Calculated properties

At the PBEsol level, Mo [Im-3m] (in shear on (112) along [11-1], other stresses relaxed) (remark: past the first instability in r2SCAN) shows a Cauchy shear stress τ under 28% shear deformation of 21.0 GPa, a Cauchy shear stress τ under 31.5% shear deformation of 21.9 GPa, a Cauchy shear stress τ under 35% shear deformation of 22.3 GPa, a Cauchy shear stress τ under 38.5% shear deformation of 21.9 GPa and a Cauchy shear stress τ under 42% shear deformation of 20.6 GPa.
According to RPBE//rev-vdW-DF2, the reaction WCp2* + O* → W(cyclo[CCHCHCHCH])(Cp)* + OH* on W(110) (remark: this method puts whole depositions too far uphill) has a reaction energy with each species adsorbed separately of 0.45 eV.
At the rev-vdW-DF2 level, solid In(CH2SiMe3)3 (CH2SiMe3 has SMILES C[Si](C)(C)[CH2-]) (molecular crystal, space group P-1, 2 formula units per primitive cell) (remark: this method missed its lab check on differences between like compounds; this functional's sublimation energies depend on the pseudopotentials) shows a ΔE$_{sub}$ (static, no vibrations) of 122.7 kJ/mol, a solid-to-gas enthalpy change at 298 K of 117.4 kJ/mol, a negative of the intermolecular lattice energy of 152.3 kJ/mol and an intramolecular energy change on going from the crystal conformation to the relaxed gas-phase conformation of -29.5 kJ/mol.
At the RPBE-D3//r²SCAN+rVV10 level, SiMe3(NMe2) adsorbed on hydroxylated rutile SnO2(110), with 4.7 terminal OH and 4.7 bridging OH per nm² (not dissociated, surface concentration 0.78E14 cm-2) (remark: not checked against measurements; depends on the slab's thickness) shows an adsorption energy, defined as E(adsorbate/surface) − E(surface) − E(free adsorbate) of -0.73 eV.